At the HSE06 level, lithium hydride [F-43m] shows a calculated Eg^dir of 6.42 eV.
According to HSE06, Fe3Ga5O12 [R3] has a calculated Eg^dir of 3.65 eV.
According to HSE06, Tl2W2O7 (thallium tungsten oxide) [P-1] has a calculated Eg^dir of 4.04 eV and a calculated energy gap including spin-orbit interaction of 3.92 eV.
According to HSE06, Cd17Br32 (cadmium bromide) [R-3m] has a calculated Eg^dir of 1.83 eV.
At the HSE06 level, BeWN2 (beryllium tungsten nitride) [Pnnm] shows a calculated Eg^dir of 2.43 eV.
At the r2SCAN+rVV10 level, KAl2SbO6 [Cm] shows a calculated Eg^dir of 4.27 eV.
At the HSE06 level, cubic mercuric fluoride shows a calculated Eg^dir of 2.90 eV and a calculated energy gap including spin-orbit interaction of 2.48 eV.
According to r2SCAN, iron orthosilicate [C2/m] has a calculated Eg^dir of 1.09 eV.
According to HSE06, MoSiC2 [R3m] has a calculated Eg^dir of 1.04 eV.
At the HSE06 level, Rb2LiSc3S6 (rubidium lithium scandium sulfide) [R-3m] shows a calculated Eg^dir of 3.55 eV.
At the HSE06 level, Ca2Al2SiO6(OH)2 [I-42m] shows a calculated Eg^dir of 6.53 eV.
At the HSE06 level, BaHg2(AsO4)2 [P-1] shows a calculated Eg^dir of 3.67 eV.